Computed values

Task: estimate the r²SCAN result for B1 N1 O1 Sr1 (P2_1/c) (calculated at 300 K).
Answer: median phonon mean free path for heat conduction 22 nm, median phonon group velocity (heat-carrying modes) 2.7 km/s and median lifetime of heat-carrying phonons 7.5 ps